DFT results

## Pd2CuSn (P4/mmm, tetragonal), neutral Va_Sn, calculated in a cell of 32 atoms
r2SCAN+rVV10 results
remark: doubtful: the average over energy may be far from the value at the Fermi level itself, and can even change the other way
density of states within about 0.4 eV of the Fermi level: 0.319 states/eV per atom

## Cs2K2Na4TeSe3 (Pm, monoclinic)
r2SCAN results
remark: doubtful
hole mass (harmonic mean over directions): 1.206 m_e

## Rb2CdSnCl6 (R-3, rhombohedral)
PBEsol results
volume: 29.5 Å³ per atom

## AgBi2S3F (P21/m, monoclinic)
HSE06 results
remark: doubtful: it relaxed to a cell whose proportions differ from the given one's by over 8%
calculated smallest direct gap: 2.074 eV

## In5GaN6 (P2, monoclinic), Zn_In (site 2 of 3), site fraction 1/10
r2SCANh results
remark: doubtful
net spin moment of the cell: 0.250 μB
largest spin moment on one atom: 0.041 μB

## YFe6Si6 (P6/mmm, hexagonal)
PBEsol results
transverse speed of sound in a polycrystal: 4.280 km/s
elastic Debye temperature: 614.9 K

## Zr6IrTeSe (P-62c)
r2SCAN results
density: 8.327 g/cm³
mean distance to the nearest neighbour: 2.826 Å
lattice constant a: 7.696 Å
lattice constant c: 7.357 Å
mean distance from Te to its 9 nearest neighbours: 2.963 Å
mean distance from Se to its 9 nearest neighbours: 2.943 Å

## GeTe (P3m1, trigonal), sheet, 3-layer stack
HSE03+SOC results
calculated band gap: 0.37 eV
experiment: bulk GeTe (R3m): optical gap = 0.8 eV (crystalline, approximate absorption edge, probably Burstein-shifted above the true gap)

## Rb2MoO2S2 (C2/c)
r2SCAN results
volume: 25.8 Å³ per atom

## (10-10) Y3PtZn3Si2 surface (P-62m, hexagonal), 11.7-Å-thick slab
r2SCAN results
mean distance to the nearest neighbour: 2.685 Å
distance between the film's outermost nuclei: 10.72 Å
shortest distance between two atoms: 2.592 Å

## (10-10) Ti6N2O surface (P-31m, trigonal), 4.5-Å-thick slab
HSE06 results
calculated band gap: 0.00 eV

## (110) HfPd2Cu surface (P4/mmm, tetragonal), 4.7-Å-thick slab
HSE06 results
remark: doubtful: it includes the strain energy of another functional's geometry
surface energy: 1.45 J/m²

## HfNb2Si2, (100) film, around 10 Å in thickness, indices relative to the ordered structure's axes
LDA results
work function: 4.40 eV

## TiMoC (R3m), Ta substituting for Mo (site 2 of 2), 1 in 8
r2SCAN results
density of states within about 0.4 eV of the Fermi level: 0.720 states/eV per atom

## Al5Sb3Se3 (Pmm2), Si substituting for Al (next to 3 Sb and 1 Se), 1 in 20
r2SCAN results
lattice constant a: 4.195 Å
lattice constant b: 12.44 Å
lattice constant c: 5.976 Å
mean distance from the doped site to its 4 nearest neighbours: 2.542 Å
change in volume per atom: -0.237 %

## Ge2N2O (Cmc21)
HSE06 results
calculated widest gap near the Fermi level: 4.449 eV
calculated gap between filled and empty levels: 4.449 eV

## In3AlP2As2 (Fmm2, orthorhombic)
HSE06 results
bulk modulus: 68 GPa

## Sc3Pd2Al2Ga2 (Pm, monoclinic)
optB88-vdW results
remark: doubtful: it includes the strain energy of another functional's geometry
formation energy: -0.80 eV per atom

## Ag2GeSSe2 (Cmc21, orthorhombic)
PBEsol results
bulk modulus: 54 GPa

## Rb2ZnP2Se6 (P-1, triclinic), Sb_Se (site 5 of 6), site fraction 1/24
HISS results
calculated gap between filled and empty levels: 1.662 eV
net spin moment of the cell: 1 μB
largest spin moment on one atom: 0.344 μB

## Pd2SnPbF12 (R-3m, rhombohedral)
SevenNet-l3i5 (machine-learned potential) results
formation energy: -1.72 eV per atom

## YNiB4 (I4/mmm, tetragonal), Al_B (3-fold site), site fraction 1/16
r2SCAN+rVV10 results
substitution energy: 2.71 eV

## A15 Nb3Au, Ir_Nb, site fraction 1/24
r2SCAN+SOC results
remark: doubtful: it includes the strain energy of another functional's geometry
substitution energy: -0.62 eV

## (100) Ti2Pt2Pd surface (P4/mbm, tetragonal), 3.6-Å-thick slab
HSE06 results
work function: 4.38 eV